First-principles data

diffusion of the Sc self-interstitial along the coincidence interface of Al3Sc(111) with N-terminated TiN(111), matched at 1:4 surface cells, rotated by 0°, TiN strained by -3.4% and -3.4%; r2SCAN (remark: this method missed its lab check; an idealized interface; the defect's lowest form includes an antisite, and might come apart); segregation energy from the same defect in bulk Al3Sc (negative if bound): -2.06 eV